Formula & Symmetry & Case & Functional & Remark & Result \\
\hline
platinum dibismuthide & I4/mmm, #139 & (100)-oriented surface, slab thickness = 10.2 Å & GGA-PBE & - & density of states within about 0.2 eV of the Fermi energy 0.280 states/eV per atom \\
anti-rutile dititanium nitride & - & (100)-oriented surface, slab thickness = 7.4 Å & GGA-PBEsol & - & density of states within about 0.2 eV of the Fermi energy 1.222 states/eV per atom \\
TiGeSi & C2/c, #15 & (001)-oriented surface, slab thickness = 10.9 Å & GGA-PBEsol & - & density of states within about 0.2 eV of the Fermi energy 0.685 states/eV per atom \\
Hf$_{2}$Cd & I4/mmm, #139 & (001)-oriented surface, slab thickness = 13.7 Å & DFT-LDA & - & density of states within about 0.2 eV of the Fermi energy 1.173 states/eV per atom \\
TiNbN2 & I41/amd & (001) surface, 6.4 Å film & GGA-PBEsol & - & density of states within about 0.2 eV of the Fermi energy 0.504 states/eV per atom \\
IrCo$_{6}$ & C2/m, #12 & (100)-oriented surface, slab thickness = 8.2 Å & GGA-PBEsol & - & density of states within about 0.2 eV of the Fermi energy 1.113 states/eV per atom; spin polarization near the Fermi level -57.54 %; maximum spin magnetic moment on a single atom 1.754 μB \\
4H-silver & P6$_{3}$/mmc, #194 & (0001)-oriented surface, slab thickness = 7.0 Å & RPBE & doubtful & density of states within about 0.2 eV of the Fermi energy 0.300 states/eV per atom \\
orthorhombic manganese phosphide & Pnma, #62 & (001)-oriented surface, slab thickness = 5.9 Å & GGA-PBEsol & - & density of states within about 0.2 eV of the Fermi energy 0.829 states/eV per atom; spin polarization near the Fermi level -34.81 %; maximum spin magnetic moment on a single atom 2.348 μB \\
HfZrSe2Te2 & P2/m & sheet, 2 layers & rev-vdW-DF2 & - & density of states within about 0.2 eV of the Fermi energy 0.176 states/eV per atom \\
WMo$_{2}$ & Fmmm, #69 & (001)-oriented surface, slab thickness = 20.0 Å & PW91 & - & density of states within about 0.2 eV of the Fermi energy 0.740 states/eV per atom \\
SrZn$_{2}$Ag & P4/mmm, #123 & (110)-oriented surface, slab thickness = 4.9 Å & r²SCAN & - & density of states within about 0.2 eV of the Fermi energy 0.478 states/eV per atom \\
HfCoNiSi2 & I-4m2 & (100) surface, 7.5 Å film & GGA-PBEsol & - & density of states within about 0.2 eV of the Fermi energy 0.783 states/eV per atom \\
ordered Zr$_{0.5}$Ti$_{0.5}$C & Pmmn, #59 & (010)-oriented surface, slab thickness = 4.8 Å & GGA-PBEsol & - & density of states within about 0.2 eV of the Fermi energy 0.707 states/eV per atom \\
TiCoNiSi$_{6}$ & I4mm, #107 & (100)-oriented surface, slab thickness = 7.2 Å & r²SCAN & - & density of states within about 0.2 eV of the Fermi energy 0.348 states/eV per atom \\
PdAu & - & (001) film, slab thickness ca. 12 Å, Miller indices {111} in the underlying cubic lattice, Pt substitution at the outermost Pd positions & r²SCAN & - & density of states within about 0.2 eV of the Fermi energy 0.739 states/eV per atom \\
B2 PtAl & Pm$\bar{3}$m, #221 & (110)-oriented surface, slab thickness = 15.3 Å & optB88-vdW & - & density of states within about 0.2 eV of the Fermi energy 0.372 states/eV per atom \\
TiGeSb & P4/nmm & - & GGA-PBE & - & density of states within about 0.2 eV of the Fermi energy 0.442 states/eV per atom \\
rock-salt TiN & Fm-3m & (110) surface, 4.5 Å film & GGA-PBEsol & - & density of states within about 0.2 eV of the Fermi energy 0.537 states/eV per atom \\
Ti2SnN3Br & P4/mmm & (110) surface, 8.6 Å film & GGA-PBE & - & density of states within about 0.2 eV of the Fermi energy 0.280 states/eV per atom \\
pyrite-type palladium diselenide & - & (111)-oriented surface, slab thickness = 3.7 Å & r²SCAN & - & density of states within about 0.2 eV of the Fermi energy 0.528 states/eV per atom \\
CaPd2As2 & I4/mmm & (100) surface, 6.4 Å film & GGA-PBEsol & - & density of states within about 0.2 eV of the Fermi energy 0.408 states/eV per atom \\
Hf3Zr2N5 & C2/m & (100) surface, 18.6 Å film & GGA-PBE & - & density of states within about 0.2 eV of the Fermi energy 0.330 states/eV per atom \\
CoCuSn & P6$_{3}$/mmc, #194 & (11$\bar{2}$0)-oriented surface, slab thickness = 8.5 Å & GGA-PBE & - & density of states within about 0.2 eV of the Fermi energy 1.026 states/eV per atom \\
copper(II) selenide & P4/nmm, #129 & sheet, 3-layer-thick film & PBE+D3(BJ) & - & density of states within about 0.2 eV of the Fermi energy 0.692 states/eV per atom \\